DFT results

When a 2D sheet of ordered ZrS1.5Se0.5 is calculated with PBEsol, the electron affinity is 5.74 eV.
When B2 ruthenium monosilicide is calculated with r2SCAN, the volume is 12.4 Å³/atom.
When Ge2NiPd [Pmn21] is calculated with PBE, the density of states within about 0.2 eV of the Fermi level is 0.298 states/eV per atom.
When BaO9Sr2Ti3 [P-3m1] (biaxially strained by +2% in the (0001) plane) is calculated with PBE, the calculated band gap is 1.60 eV.
When magnesium selenate (MgSeO4) [Cmcm] is calculated with PBE, the lattice constant a is 5.499 Å, the lattice constant b is 8.342 Å, the lattice constant c is 6.658 Å, the density is 3.637 g/cm³ and the mean distance to the nearest neighbour is 1.730 Å.
We ran PBE on HfTiGe2 [Amm2] (+1.5% shear strain between [001] and [100]) and found that its density of states within about 0.2 eV of the Fermi level is 0.451 states/eV per atom and its mean Fermi velocity is 4.027 10⁵ m/s.
We ran PBE on CoNiPtSi6 [I4mm] and found that its formation energy is -0.43 eV/atom.
We ran PBE on NaNdS2 [R-3m] (biaxially strained by +1% in the (0001) plane) and found that its lowest optical phonon at the zone centre (negative if imaginary) is 106.6 cm⁻¹.